Computed values

PBEsol on HSE06 geometries predicts that Ti on Hf's site in monoclinic HfO2 (space group P21/c) (charge -1, spin 1/2, about C1 symmetry, nucleus: O with 2 Hf at 2.02 to 2.04 Å and 1 Ti at 2.06 Å, 2.06 Å from the atom with the most spin) has a ¹⁷O isotropic hyperfine coupling constant of 2.62 MHz, an anisotropic part b of the ¹⁷O hyperfine interaction (A∥ = a_iso + 2b) of -1.05 MHz, an electric quadrupole interaction constant eQV_zz/h of O-17 of 0.49 MHz and a local spin population from Voronoi analysis of 0.001 electrons.